DFT results

Q: What does HSE06 on r2SCAN geometries give for an O atom (bonded to 2 In and 1 Zn; 3.95 Å from the defect) at interstitial H (charge +1; as a hydroxyl; nearest metals Zn at 2.4 Å, Zn at 2.5 Å, In at 2.7 Å, Ga at 3.5 Å and In at 3.6 Å) in low-density a-InGaZnO4 (ρ = 5.24 g/cm³) (remark: such values missed their lab check; a learned potential made the glass)?
A: The C_Q (e²qQ/h) of ¹⁷O is 4.06 MHz.